Fe substituting for Mn in H4MnPO5F in P-1 (1 in 4) was studied in HSE06, where its computed width of the largest electronic gap close to EF equals 4.103 eV, its computed occupied-unoccupied gap equals 4.103 eV, its net μ_spin per cell equals 19 μ_B and its largest atomic spin magnetic moment equals 4.462 μ_B.
Manganese incorporated on the copper sublattice (MnCu) in stannite-type CdCu2SiTe4 (site fraction 1/8) was studied in TM (remark: doubtful: the moment doesn't fit the electron count, so bands are partly filled on this k-mesh), where its computed width of the largest electronic gap close to EF equals 0.430 eV and its computed occupied-unoccupied gap equals 0.000 eV.
Within PBEsol, Pb substituting for Si in bridgmanite (MgSiO3) in Pnma (25% Pb) (remark: doubtful) is found to have a computed width of the largest electronic gap close to EF of 2.333 eV. Experiment gives undoped MgSiO3 (enstatite, Pbca) a band gap of 8.8 eV (300 K, normal-incidence specular reflectance).
Within HSE06, a neutral gallium-site vacancy (VGa) (site 1 of 5) in AlGa5N6 in Pm (supercell of 24 atoms) (remark: doubtful) is found to have a computed width of the largest electronic gap close to EF of 0.964 eV.
A neutral Fe-on-Pd antisite in PdFeCl4 in I-4 (24-atom cell) was studied in B3PW91 (remark: doubtful), where its computed width of the largest electronic gap close to EF equals 1.726 eV.
A neutral lithium-site vacancy (VLi) in AlLiRb2H6 in P-3m1 (supercell of 60 atoms) was studied in BEEF-vdW, where its computed width of the largest electronic gap close to EF equals 2.857 eV and its computed occupied-unoccupied gap equals 0.000 eV.
Cesium incorporated on the rubidium sublattice (CsRb) in RbPO2H2 in Pnma (doped with 12.5% cesium) was studied in r2SCAN (remark: doubtful: the cell isn't fully relaxed), where its computed width of the largest electronic gap close to EF equals 5.755 eV and its computed occupied-unoccupied gap equals 5.755 eV.
Magnesium incorporated on the tungsten sublattice (MgW) in 2H-tungsten(IV) selenide in P6_3/mmc (site fraction 1/8) was studied in rev-vdW-DF2, where its computed width of the largest electronic gap close to EF equals 0.402 eV and its computed occupied-unoccupied gap equals 0.000 eV. In experiments on undoped WSe2 (2H, P63/mmc), the band gap is 1.2 eV (bulk, indirect).
Within PBEsol, Np2Na6O7N in Cmmm (pair in the close arrangement) is found to have a computed width of the largest electronic gap close to EF of 0.941 eV and a computed occupied-unoccupied gap of 0.050 eV.
Germanium incorporated on the silicon sublattice (GeSi) in Ba3SiI2 in Fddd (site fraction 1/4) was studied in HISS, where its computed width of the largest electronic gap close to EF equals 0.680 eV and its computed occupied-unoccupied gap equals 0.680 eV.
W substituting for Si in orthorhombic SiS2 in Ibam (1 in 16) was studied in HSEsol, where its computed width of the largest electronic gap close to EF equals 1.531 eV and its computed occupied-unoccupied gap equals 1.450 eV.
Within LC-ωPBE, Zn2MgSe2Te in P3m1 is found to have a computed width of the largest electronic gap close to EF of 5.885 eV and a computed occupied-unoccupied gap of 5.885 eV.